Computed values

CrB-type YCo (Cmcm), (010) surface
functional: r²SCAN+rVV10
vacuum work function: 3.17 eV

orthorhombic NiIr2 intermetallic (Immm, no. 71), (110)-oriented surface, ISPIN = 1
functional: r²SCAN
vacuum work function: 5.43 eV

KBaHfWO6 (F-43m), (110) surface
functional: r²SCAN
vacuum work function: 3.30 eV

TaMnSi (Pnma), (101) surface
functional: r²SCAN
vacuum work function: 4.29 eV